Within ωB97M-V/SMD//B3LYP-D4, the first transition state in the aqueous cleavage of the Mo-O bond of MoO2(OH)-OMoO2OH (a cluster model of MoO3) by HF2⁻ (2 further explicit waters, etchant at 1 mol/L, a path on which the metal first binds the new group; at this point: Mo-F forms) is found to have a Mo-O Wiberg bond order (bond to the leaving group) of 0.94, an intrinsic atomic orbital charge on the central Mo of 1.92 e, an intrinsic atomic orbital charge on the leaving O of -0.81 e and a Mo-F Wiberg bond order (forming bond) of 0.04.